Calculated properties

* Al3Sc (Pm-3m), He trapped at a vacancy of Sc, He next to 12 Al: PBEsol on rescaled r2SCAN geometries (remark: not checked against measurements) binding energy E_b between the vacancy and the He interstitial (zero-point vibrations omitted, positive if binding is favourable) 2.12 eV, E_b(He–vacancy) for interstitial He (positive = bound, incl. r²SCAN ZPE) 2.15 eV